DFT results

formula  space group  system  method  remark  average electron effective mass [m₀]
Ca1 H6 Mg1 Sr1  #156  superlattice with 1/1 periodicity  r2SCAN meta-GGA  -  0.47
ordered Na₂Si₀.₅Ge₀.₅O₃  #8  superlattice with 1/1 periodicity  SOGGA  -  0.44
Cl1 I1 O4 Pb1 Sb2 Sn1  #38  superlattice with 1/1 periodicity  r2SCAN meta-GGA  doubtful: the result may have an error that comes from the set-up or the analysis  0.43
Cu1 La2 Li1 S2 Sr2 Te4  #38  superlattice with 1/1 periodicity  r2SCAN meta-GGA  -  0.50
indium niobate (InNbO₄)  #63  -  r2SCAN meta-GGA  -  0.78
Br2 Cs1 F4 Hf1 Rb1  #10  superlattice with 2/2 periodicity  WC  doubtful  3.69
La1 O8 Ta2 Y1  #13  superlattice with 2/2 periodicity  BLYP  -  1.94
In1 K2 O4 Sc1  #187  superlattice with 2/2 periodicity  DFT (PBEsol)  -  0.49